EI fragmentation pathway PtBr + e⁻ → Pt⁺ + Br + 2e⁻ (gas phase) by B2GP-PLYP-D3(BJ)//ωB97X-D3(BJ) (remark: not checked against measurements; includes a large, rough spin-orbit shift) => minimum energy thermochemically required for the reaction at 0 K 11.78 eV
the gas-phase dissociative ionization e⁻ + GeH(NH2)2 → Ge(NH2)2⁺ + H + 2 e⁻ by ωB97M-V//ωB97X-D3(BJ) (remark: not checked against measurements) => minimum energy thermochemically required for the reaction at 0 K 9.80 eV
gas-phase DEA channel Sc(NH2)3 + e⁻ → Sc(NH2)2⁻ + NH2 by PBE0-D3(BJ)//ωB97X-D3(BJ) (remark: not checked against measurements) => minimum energy thermochemically required for the reaction at 0 K 3.68 eV
gas-phase dissociative ionization e⁻ + tBu-dad → (CH3)3CNCHCHNC(CH2)(CH3)2⁺ (rearranged) + H + 2 e⁻, parent molecule: 1,4-di-tert-butyl-1,4-diazabutadiene by r2SCAN-D4//ωB97X-D3(BJ) => minimum energy thermochemically required for the reaction at 0 K 8.80 eV
gas-phase dipolar dissociation e⁻ + Sn(O2CH) → Sn⁺ + O2CH⁻ + e⁻ by ωB97M-V//ωB97X-D3(BJ) (remark: not checked against measurements) => minimum energy thermochemically required for the reaction at 0 K 7.69 eV
gas-phase dissociative ionization e⁻ + Mo(NtBu)Me → Mo(NtBu)⁺ + CH3 + 2 e⁻ by PBE0-D3(BJ)//ωB97X-D3(BJ) (remark: not checked against measurements) => minimum energy thermochemically required for the reaction at 0 K 8.75 eV
gas-phase DEA pathway from Sn(SH)4 to the fragment anion SH⁻ and its neutral counterpart Sn(SH)3 by PBE0-D3(BJ)//ωB97X-D3(BJ) (remark: not checked against measurements) => minimum energy thermochemically required for the reaction at 0 K 0.63 eV
dissociative electron capture by gaseous WO2S to give WOS⁻ and atomic oxygen by CCSD(T)//ωB97X-D3(BJ) (remark: not checked against measurements; a large triples correction) => minimum energy thermochemically required for the reaction at 0 K 4.17 eV
the gas-phase dissociative electron attachment e⁻ + AlCl2(OiPr) → AlCl2⁻ + OiPr by PBE0-D3(BJ)//ωB97X-D3(BJ) (remark: not checked against measurements) => minimum energy thermochemically required for the reaction at 0 K 2.40 eV
gas-phase dissociative ionization e⁻ + BCl2(StBu) → BCl(StBu) + Cl⁺ + 2 e⁻ by B2GP-PLYP-D3(BJ)//ωB97X-D3(BJ) (remark: not checked against measurements) => minimum energy thermochemically required for the reaction at 0 K 17.76 eV
dissociative attachment process e + CoI(CO) → I⁻ + Co(CO) in the gas phase by B2GP-PLYP-D3(BJ)//ωB97X-D3(BJ) (remark: not checked against measurements) => minimum energy thermochemically required for the reaction at 0 K 0.82 eV
the gas-phase dissociative electron attachment e⁻ + Hf(NMe2)2(OMe) → Hf(NMe2)(OMe) + NMe2⁻ by r2SCAN-D4//ωB97X-D3(BJ) (remark: not checked against measurements) => minimum energy thermochemically required for the reaction at 0 K 3.58 eV
gas-phase ion-pair formation e⁻ + LaCl2(SMe) → LaCl(SMe)⁺ + Cl⁻ + e⁻ by CCSD(T)//ωB97X-D3(BJ) (remark: not checked against measurements) => minimum energy thermochemically required for the reaction at 0 K 7.34 eV
polar dissociation of an isolated CHBrI2 molecule to CBrI2⁺ and H⁻ by electron impact by CCSD(T)//ωB97X-D3(BJ) (remark: not checked against measurements) => minimum energy thermochemically required for the reaction at 0 K 10.74 eV
gas-phase ion-pair formation e⁻ + CH2NMe2 → NMe2⁺ + CH2⁻ + e⁻, parent molecule: dimethylaminomethyl radical by B2GP-PLYP-D3(BJ)//ωB97X-D3(BJ) (remark: not checked against measurements; a ground state's spin is unsure; the ion is taken intact, though it has a lower isomer) => minimum energy thermochemically required for the reaction at 0 K 12.33 eV
gas-phase dissociative electron attachment e⁻ + AlH(NMe2) → AlH + NMe2⁻ by r2SCAN-D4//ωB97X-D3(BJ) (remark: not checked against measurements) => minimum energy thermochemically required for the reaction at 0 K 2.22 eV